orthorhombic IrF4 (Fdd2), +1% biaxial strain in the (100) plane
functional: r²SCAN
largest Ir–ligand distance in the first coordination shell: 2.023 Å
strain perpendicular to the (100) plane: -1.019 %

hexagonal MnNi6Ga (P-6m2)
functional: optB88-vdW
remark: doubtful: it includes the strain energy of another functional's geometry
heat of formation: -0.1 eV per atom

orthorhombic MnGa2BiO8 (Cmmm)
functional: HSE
net magnetization: 0.2 μ_B/atom

skippenite (Bi2Se2Te), +4.5% biaxial strain in the (11-20) plane
functional: rev-vdW-DF2
remark: doubtful
harmonic mean of the directional hole effective masses: 0.304 m_0

hexagonal W2Mn3Au (P6_3/mmc)
functional: PBEsol+SOC
net magnetization: 0.2 μ_B/atom

Mg6CdAl (P4/mmm)
functional: SevenNet-l3i5 (machine-learned potential)
frequency of the lowest Γ-point optical mode (negative values denote imaginary frequencies): 77.60 cm⁻¹

orthorhombic ZrPd6Ga (Amm2), +1.5% biaxial strain in the (001) plane
functional: HSE
calculated bandgap: 0.0 eV

rhombohedral Zr2GaB (R-3m)
functional: RPA@r²SCAN
heat of formation: -0.5 eV per atom

triclinic BiPbF7 (P-1)
functional: HISS
calculated bandgap: 3.1 eV

hexagonal UCoAl4 (P-62m), +3% uniaxial strain along [0001]
functional: MACE-MPA-0 (machine-learned potential)
strain energy E_s: 6.604 meV atom⁻¹
uniaxial stress (+ tensile, − compressive): 4.341 GPa

orthorhombic TaNb2Si6 (I2_12_12_1), I212121 order with 33% unlike pairs
functional: vdW-DF-cx
remark: doubtful: it includes the strain energy of another functional's geometry
heat of formation: -0.6 eV per atom

monoclinic Zn2Al3GaTe8 (C2)
functional: HSE
calculated minimum direct energy gap: 2.437 eV

Y2Ag2Al3 (C2/m)
functional: vdW-DF3-opt2
density of states within about 0.2 eV of the Fermi energy: 0.499 states/eV per atom

hexagonal ZnAuSb (P6_3mc)
functional: DFT-LDA
density of states within about 0.2 eV of the Fermi energy: 0.385 states/eV per atom

rhombohedral Mg4Au3In (R-3m)
functional: GGA-PBEsol
density of states within about 0.2 eV of the Fermi energy: 0.277 states/eV per atom

MoOBr2 (C2/m), +2.4% biaxial strain in the (100) plane
functional: rev-vdW-DF2
mean atomic volume: 22 Å3/atom

tetragonal Ta3W4 (I4/mmm)
functional: HSE
calculated bandgap: 0.0 eV

orthorhombic La2Ti2HfZrPt4 (C222)
functional: OFR2
mean atomic volume: 22 Å3/atom

orthorhombic Hf2Zn3Si (Fmmm)
functional: HSE
density of states within about 0.4 eV of the Fermi energy: 0.252 states/eV per atom

trigonal NbVI6 (P-31m), -1.5% uniaxial strain along [11-20]
functional: r²SCAN+D3(BJ)
highest spin moment of any atom: 2.464 μ_B
strain energy E_s: 0.537 meV atom⁻¹
uniaxial stress (+ tensile, − compressive): -0.341 GPa

monoclinic KCN (Cc), at 0.5 GPa
functional: GGA-PBEsol
lattice parameter a: 7.266 Å
lattice constant b: 4.447 Å
cell length c: 8.506 Å
ρ: 1.666 g/cm³
average nearest-neighbor distance ⟨d_NN⟩: 1.716 Å
measured: KCN (cubic, Fm-3m) at ambient pressure: density 1.56 g/cm³ (298 K)

BaRhCoSnSi (Imm2)
functional: SevenNet-0 (machine-learned potential)
shear modulus (VRH average): 17.44 GPa
Young's modulus (Voigt–Reuss–Hill average): 47.54 GPa
Poisson's ratio (Voigt–Reuss–Hill average): 0.363
v_L (polycrystal): 3.473 km/s
polycrystalline shear wave velocity: 1.612 km/s
Θ_D (elastic): 192.7 K

orthorhombic K6O2ClBr (Cmmm)
functional: r²SCAN
mean atomic volume: 27 Å3/atom

LaNi2In (Amm2)
functional: GGA-PBEsol
mean atomic volume: 18 Å3/atom